DFT results

* Mn2SiO4 in R-3: r2SCAN+U bulk modulus 109 GPa; vs lab value: Mn2SiO4 (olivine, Pnma): bulk modulus 128.8 GPa (single crystal, 298 K, adiabatic, Hill average of single-crystal constants, resonance)
* MgRhIr2Zn6 in Cmmm: DFT (r2SCAN) volume 13.9 Å³ per atom